First-principles data

NH$_2$/NH-terminated amorphous Si$_3$N$_4$ (4.3 NH$_2$/nm², 4.3 NH/nm²), tricarbonyl(trimethylenemethane)ruthenium adsorbed on a full inhibitor layer of 1,2-ethanedithiol (bound by ethanedithiol + NH2* → C2H5S2* + NH3; 3.4 per nm²), lateral cell area 1.16 nm², under 10 Pa of gas; transition-state theory on HSE06-D3(BJ)//r2SCAN+rVV10 (remark: not checked against measurements; one patch of a glass that a learned potential made; the reference layer relaxed to a lower form; the slab has a lower form; with estimated vibrations); common logarithm of the fraction of sites occupied by the intact molecule at equilibrium at 250 °C, disregarding reactions: -9.0
Si0.5Ge0.5(100)-(2×1), with one H on each dimer atom, RuO4 adsorbed, 1.22 nm² cell, gas at 10 Pa; transition-state theory on optB88-vdW//r2SCAN+rVV10 (remark: not checked against measurements; a lower, reacted state exists; one random arrangement of the alloy); common logarithm of the fraction of sites occupied by the intact molecule at equilibrium at 250 °C, disregarding reactions: -6.9